Computed values

LAK on r2SCAN geometries predicts that an O atom (bonded to 1 In, 1 Ga and 2 Zn; 2.78 Å from the defect) at an O vacancy with one H 2.4 Å away (charge -1; as H on metal; the missing O was bonded to 3 Ga; the metals nearest to the vacant site are Ga at 1.4 Å, Zn at 2.0 Å, Ga at 2.3 Å, Zn at 3.0 Å and Ga at 3.2 Å) in amorphous In-Ga-Zn-O (In:Ga:Zn = 1:2:1) (remark: such values missed their lab check; a learned potential made the glass; metals trap two of the electrons, and in HSE06 such forms are almost never as stable as charge +1) has an electric quadrupole coupling constant C_Q of the O-17 nucleus of -3.08 MHz. r2SCAN with semicore states gives an O atom (bonded to 4 Zn at 1.86 to 1.97 Å) in a-In-Zn-O (cation ratio In:Zn = 1:5) (quenched, defect-free, sample ID 6) (remark: such values missed their lab check; a learned potential made the glass) an electric quadrupole coupling constant C_Q of the O-17 nucleus of -1.97 MHz.